According to DFT (LDA), Ba2InTe4 (P21/m) (remark: doubtful: it includes the strain energy of another functional's geometry) has an energy of formation of -1.09 eV per atom.
At the PET-MAD-S 1.6 (machine-learned potential) level, Ag4TeSeS6 (P1, No. 1) shows a bulk modulus of 30 GPa.
According to PET-OMat-S (machine-learned potential), neutral Ru on the La site in strontium lanthanum ruthenium germanide (SrLaRu2Ge2) (P4mm, No. 99) (24-atom simulation cell, with respect to the elemental phases) has a defect formation energy of 3.72 eV.
At the DFT-HSE06 level, S replacing N (site 1 of 6) in yttrium scandium indium nitride (YSc3In2N6) (P3m1, No. 156) (1-in-24 replacement) (remark: doubtful: the k-mesh, or the interpolation on it, may be too coarse) shows a calculated widest gap near the Fermi level of 1.372 eV.